Calculated properties

A neutral vacant titanium site (Va_Ti) in MnCrVTi [F-43m] (32-atom supercell) was studied in r²SCAN, where its mean outward shift of the defect site's first shell of neighbours equals -0.115 Å and its largest shift of a host atom equals 0.173 Å. Within rev-vdW-DF2, Au4Pd3 [Immm] is found to have a density of states within about 0.4 eV of the Fermi level of 0.759 states/eV per atom. Within optPBE-vdW, Cs substituting for Ba in BaIrGe [P213] (1 in 8) is found to have a density of states within about 0.4 eV of the Fermi level of 0.625 states/eV per atom. Within MACE-MPA-0 (machine-learned potential), a neutral vacant sulfur site (Va_S) (site 2 of 5) in ZnCd5S5Te [P3m1] (36 atoms per supercell, pure elements as reference) is found to have a formation energy of 2.68 eV. MoTiHf2N2 [Amm2] was studied in r²SCAN+SOC, where its density of states within about 0.4 eV of the Fermi level equals 0.497 states/eV per atom. Within HSE, Pd substituting for Pt (site 1 of 2) in Pt3Al [I4/mcm] (1 in 24) is found to have a density of states within about 0.4 eV of the Fermi level of 0.398 states/eV per atom. Within GGA-PBEsol, a neutral tellurium-on-sulfur antisite defect (Te_S) (next to 1 Sn and 2 Te) in a sheet of SnTeS4 (36-atom supercell) (remark: doubtful) is found to have an ionization potential of 5.89 eV. Within HSE, a neutral gold-on-platinum antisite defect (Au_Pt) (site 2 of 2) in Zn10AuPt4 [C2/m] (45-atom supercell) is found to have a density of states within about 0.4 eV of the Fermi level of 0.280 states/eV per atom. Within r²SCAN+D3(BJ), a ruthenium dopant on a tungsten site (Ru_W) in 2H-WS2 [P6_3/mmc] (sublattice concentration 1/8) is found to have a lattice constant a of 3.181 Å, a lattice constant c of 12.32 Å, a mean distance from the doped site to its 6 nearest neighbours of 2.389 Å and a change in volume per atom of 0.132 %. FeAsSe [P21/c] was studied in HSE, where its volume equals 15.4 Å³ per atom. Within LDA, a two-dimensional (2D) nanosheet of TiS2 [C2/m] (1 monolayer) is found to have a density of states within about 0.2 eV of the Fermi level of 0.218 states/eV per atom. the RuW2Se4 (100) surface [P-1] (13.1 Å thin film) was studied in PET-OMAD-S (machine-learned potential), where its surface energy equals 0.32 J/m². Within HSE, NdNiSb2 [P4/nmm] is found to have a density of states within about 0.2 eV of the Fermi level of 0.463 states/eV per atom, a spin polarisation near the Fermi level of -8.59 % and a largest spin moment on one atom of 3.050 μB. A neutral vacant tellurium site (Va_Te) (site 3 of 5) in a sheet of ordered BiSbS0.5Te2.5 (20-atom supercell) was studied in GGA-PBEsol (remark: doubtful), where its ionization potential equals 4.76 eV. SnTiZrPb3O9 [Cm] was studied in GGA-PBEsol, where its hole mass (harmonic mean over directions) equals 0.693 m_e and its energy of mixing from Pb3Ti2SnO9 and Pb3Zr2SnO9 in the Cm structure equals 1.687 meV/atom. A tantalum dopant on a niobium site (Ta_Nb) in MoWNbS6 [P3m1] (sublattice concentration 1/4) was studied in HSE06+D3(BJ) (remark: doubtful: the cells may differ in a second way, such as a distortion that only some of them made, so their differences needn't come from the stated change), where its density of states within about 0.4 eV of the Fermi level equals 0.182 states/eV per atom. Within HSE, CaC6 [P6_3/mmc] is found to have an elastic constant C33 of 110.7 GPa, an elastic constant C44 of 17.57 GPa and a Poisson's ratio (Hill average) of 0.234. Within vdW-DF-cx, a neutral vacant polonium site (Va_Po) (site 2 of 2) in Cs3PoSe [P-6] (30-atom supercell) (remark: doubtful: the moment doesn't fit the electron count, so bands are partly filled on this k-mesh) is found to have a net spin moment of the cell of 1 μB and a largest spin moment on one atom of 0.007 μB. Within mBEEF, the IrLaCa2 (100) surface [Pnma] (7.5 Å thin film) is found to have a work function of 2.68 eV. A neutral potassium-on-lanthanum antisite defect (K_La) in Fe2LaKO6 [P4/mmm] (40-atom supercell) was studied in GGA-PBEsol, where its density of states within about 0.4 eV of the Fermi level equals 0.308 states/eV per atom, its spin polarisation near the Fermi level equals -19.39 % and its largest spin moment on one atom equals 2.484 μB. Within GGA-PBEsol, the (010) surface of Co4PdNi [Amm2] (5.1 Å film) is found to have a surface energy of 2.57 J/m². Within optB86b-vdW, Ag3Au2Pd2 [C2/m] (remark: doubtful: it includes the strain energy of another functional's geometry) is found to have a formation energy of -0.09 eV per atom. The (001) surface of Sr2Au [Pnnm] (6.7 Å film) was studied in GGA-PBEsol, where its work function equals 2.78 eV. the MnNaCl3 (10-11) surface [R-3] (10.8 Å thin film) was studied in HSE, where its computed band gap equals 4.88 eV. ordered Ir2Si0.5Ge0.5 [Pmn2_1] was studied in vdW-DF3-opt2 (remark: doubtful: it includes the strain energy of another functional's geometry), where its formation energy equals -0.26 eV per atom. Within optB88-vdW, a beryllium dopant on a nitrogen site (Be_N) in AgNCO [P2_1/m] (sublattice concentration 1/12) (remark: doubtful: it includes the strain energy of another functional's geometry) is found to have a substitution energy of 1.83 eV. the AlTlFr2F6 (110) surface [Fm-3m] (6.4 Å thin film) was studied in HISS, where its electron affinity equals 1.43 eV. A lead dopant on an aluminum site (Pb_Al) in AlPd3 [I4/mcm] (sublattice concentration 1/8) was studied in GGA-PBEsol, where its substitution energy equals 1.87 eV. The (010) surface of TiWB2 [Pmc21] (9.0 Å film) was studied in r²SCAN, where its density of states within about 0.2 eV of the Fermi level equals 0.466 states/eV per atom. Within r²SCAN, a neutral vacant hafnium site (Va_Hf) (12-fold site) in ordered Hf2.5Zr1.5N [C2/c] (40-atom supercell) is found to have a density of states within about 0.4 eV of the Fermi level of 0.839 states/eV per atom. Within GGA-PBEsol, Zn4AuAgTi2 [P4/mmm] is found to have a volume of 15.3 Å³ per atom. Within rMS-RPBEl, MnIr5 [Cmmm] is found to have a density of states within about 0.2 eV of the Fermi level of 0.813 states/eV per atom, a spin polarisation near the Fermi level of 26.00 % and a largest spin moment on one atom of 2.824 μB.